r²SCAN gives a crystalline TlZr gate on amorphous Al2O3 (remark: a learned potential made the glass; this method failed its lab check) an effective work function of 3.576 eV.
r²SCAN predicts that a Ti3Mo gate on amorphous ZrO2 (remark: a learned potential made the glass; this method failed a lab check: effective work function on HfO₂) has an effective work function of 3.773 eV.
r2SCAN+rVV10 predicts that AgMg(110) in contact with TiC(110) has a spacing of 1.94 Å.
r2SCAN+rVV10 predicts that NiAl(110) in contact with CaF2(110) has a spacing of 2.46 Å.
HSE06 with spin–orbit coupling predicts that In0.4375Al0.5625As0.5625P0.4375/In0.6875Ga0.3125As0.3125P0.6875 on GaAs(001) has an electron barrier from the first layer into the second of -0.375 eV, a hole barrier from the first layer into the second of -0.265 eV, a calculated first layer's gap of 1.926 eV and a calculated second layer's gap of 1.287 eV.
r²SCAN gives Ge(110) contacted by Pd2Ge an interface energy of 0.91 J/m².
r2SCAN+rVV10 predicts that TiS3 monolayer supported on Au(110) has a unrelaxed work of separation of 0.773 J/m², a spacing of 2.618 Å, a work function of the contact of 5.064 eV and a change of vacuum level on adding the sheet of -0.125 eV.
r2SCAN+rVV10 gives I4/mmm MoSi2(101) on P3121 Se(10-10) a shortest distance across of 2.22 Å and an interface dipole of 0.24 eV.
r2SCAN+rVV10 gives I-42d CuGaS2(101) on Pnma CaSnO3(010) a work of separation of 0.76 J/m², a shortest distance across of 1.87 Å and an interface dipole of 0.98 eV.
r2SCAN+rVV10 predicts that the Cr3C2(001)/CdSnAs2(100) interface (remark: this method failed a lab check: work of separation) has a work of separation of 2.32 J/m².
r²SCAN gives a crystalline Ti3Nb gate on amorphous Al2O3 (remark: a learned potential made the glass; this method failed its lab check) an effective work function of 3.811 eV.
r2SCAN+rVV10 with dielectric-dependent hybrid r2SCAN band edges predicts that F-43m SiGe(110) on I-42d CuInSe2(110) (remark: not checked against measurements) has a valence offset (film less substrate) of 0.40 eV and a conduction offset (film less substrate) of 0.64 eV.